Simulation summary

compound  space group  system  theory  ¹⁴N nuclear quadrupole coupling constant [MHz]  Voronoi spin population of the atom [electrons]
wurtzite AlN  P63mc  complex formed by a Be substitutional on Al and a B substitutional on Al, charge 0, spin 1/2, about C1 symmetry, nucleus: N with 4 Al at 1.87 to 1.90 Å, 2.93 Å from the atom with the most spin  r2SCAN on HSE06 geometries  -0.11  0.026